Computed values

When Nb₂Si₂Ta (space group P4/mbm) is calculated with r2SCAN meta-GGA, the Nb quadrupolar coupling constant CQ (absolute value) is 20.1 MHz, the max. NQR freq. (Nb) is 3.33 MHz, the electric field gradient Vzz at Si is 1.56 ×10²¹ V/m² and the EFG asymmetry parameter η at the Si site is 0.91.

We ran r2SCAN meta-GGA on NaAcCr2O8 (space group I-4m2) and found that its ΔE(VB1–VB2) is 0.00 eV.